{"formula": "S at the Σ3 (111)[1-10] symmetric tilt grain boundary in bcc Mo", "case": "most stable interstitial site, one solute atom per 0.69 nm²", "xc": "r2SCAN meta-GGA", "remark": "this method missed its lab check", "segregation energy ΔE_seg from a bulk Mo substitutional site (negative if bound) [eV]": -2.29}
{"formula": "S at the Mo/TiN coincidence phase boundary, (110) plane of Mo against the Ti-terminated (111) plane of TiN", "case": "on the most strongly compressed Mo site, 0.98 nm²/solute, 14:13 matched surface cells, rotated 0.8°, TiN strained by 0.2%/-2.7%", "xc": "r2SCAN meta-GGA", "remark": "not checked against measurements; an idealized interface, with no sites tried inside the TiN", "segregation energy ΔE_seg from a bulk Mo substitutional site (negative if bound) [eV]": -0.15}
{"formula": "P at the coincidence interface of Mo(110) with Al-terminated α-Al2O3(0001)", "case": "one solute atom per 0.77 nm², matched at 11:4 surface cells, rotated by 7.1°, Al2O3 strained by 2.4% and -3.9%", "xc": "RPBE", "remark": "not checked against measurements; an idealized interface, with no sites tried inside the Al2O3; the cell's two interfaces act on each other across the thin layer", "energy change on moving the solute from a substitutional site in bulk Mo to the most stable segregation site [eV]": -1.23}